[PET-OMAD-S (machine-learned potential)] orthorhombic Ta₂O₅ (Cmmm, orthorhombic), uniaxially strained by +2% along [010], zero transverse strain: strain energy = 6.203 meV per atom, uniaxial stress (tension positive) = 7.067 GPa
[PET-OMAD-S (machine-learned potential)] orthorhombic TaWMo₂As₄ (Pmm2, orthorhombic): atomic volume = 16.1 Å^3/atom